First-principles data

We ran r²SCAN on HSE06 geometries on a substitutional Al impurity at the Hf site neighboring a substitutional Y impurity at the Hf site in monoclinic hafnium oxide [P2_1/c] (charge -1, spin 1/2, about C1 symmetry, nucleus: O with 3 Hf at 2.04 to 2.13 Å, 4.9 Å from the atom with the most spin) (remark: this charge is never the stable one; in a test radical the isotropic part was over 25% off the all-electron value) and found that its isotropic ¹⁷O HFCC is -4.05 MHz and its A_dip(¹⁷O) (A∥ = A_iso + 2A_dip) is -3.13 MHz.

We ran LAK with a full core hole on r²SCAN geometries on an O atom (neighbours Ga at 1.84 Å (which has 4 O), Ga at 1.90 Å (5 O), Ga at 2.01 Å (5 O)) in Ga2O3 in the amorphous phase (defect-free, quenched sample 7, 1 eV broadening, energy scale calibrated to ZnO's measured peak) (remark: not checked against measurements; a learned potential made the glass) and found that its oxygen K-edge photoabsorption cross section at peak 1 of 4 is 1.01 Mb, its cross section at the 2nd of 4 maxima in the O K-edge NEXAFS is 0.74 Mb, its O K-edge NEXAFS cross section at the 3rd of 4 maxima is 0.88 Mb and its absolute height of the 4th of 4 oxygen K-edge XAS peaks is 0.49 Mb.